First-principles data

Task: estimate the r2SCAN with HSE06 band edges result for a vacancy on the P sublattice in zinc-blende aluminum phosphide (F4̄3m).
Answer: trap level Et − Ev (3+/2+) 0.45 eV, trap depth Ec − Et (3+/2+) 1.84 eV, trap level Et − Ev (2+/1+) 0.45 eV, trap depth Ec − Et (2+/1+) 1.84 eV, trap level Et − Ev (1+/0) 1.80 eV and trap depth Ec − Et (1+/0) 0.49 eV

Q: What does HSE give for P on Si's site in chalcopyrite BeSiN2 (I-42d)?
A: The trap level Et − Ev (1+/0) is 4.80 eV and the trap depth Ec − Et (1+/0) is 0.07 eV.